Computed values

Mg2Zn3S2Te3 (R3m) by DFT (r2SCAN) => mean electron mass 0.23 electron masses
P (R-3m, No. 166), under an applied pressure of 2 GPa by HSE06+D3 => mean electron mass 0.33 electron masses [experiment: P (black phosphorus, Cmce) at ambient pressure: electron mass 0.362 m_e (single crystal, cyclotron mass, field perpendicular to ab plane, 1.3-3.2 meV, cyclotron resonance)]
Ba₄Hf₃O₁₀ (I4/mmm, No. 139) by mTASK => mean electron mass 0.53 electron masses
CsNaBr₂ (P4/nmm, No. 129), lattice fixed to that of CsAgBr₂ by hybrid DFT (HSE06) => mean electron mass 0.36 electron masses
C₁₀H₁₄O₄Pt (P-1, No. 2), under an applied pressure of 1.5 GPa by HSE06+D3 => mean electron mass 2.35 electron masses
BaSr₂Sc₂O₆ (I4/mmm, No. 139) by DFT (r2SCAN) => mean electron mass 1.06 electron masses
SnH3Cl (Cmc21) by rVV10 => mean electron mass 0.42 electron masses
YScCu₂O₄ (P-3m1, No. 164), biaxially strained by -3.6% in the (0001) plane by DFT (r2SCAN) => mean electron mass 0.94 electron masses
BSe (R-3m) by r2SCAN+D4 => mean electron mass 0.34 electron masses
Rb₂NaAuH₆ (I4/mmm, No. 139) by DFT (LDA) => mean electron mass 0.89 electron masses
Al2PAs (Pmn21), +2.4% uniaxial strain along [010], other dimensions held by mBJ => mean electron mass 0.35 electron masses
rock-salt SrO, biaxially strained by +3% in the (110) plane by DFT (PBEsol) => mean electron mass 0.52 electron masses [experiment: unstrained SrO (Fm-3m): electron mass 0.77 m_e (polaron, Hall mobility)]
AgScSiSe₄ (I-4, No. 82) by DFT (PBEsol) => mean electron mass 0.69 electron masses
CuAlF6 (P-3) by DFT (PBEsol) (remark: doubtful) => mean electron mass 3.67 electron masses
ScSeS (P-1) by DFT (r2SCAN) => mean electron mass 0.37 electron masses
BaSrCa₂Se₈ (P422, No. 89) by PBEsol+D3 => mean electron mass 0.38 electron masses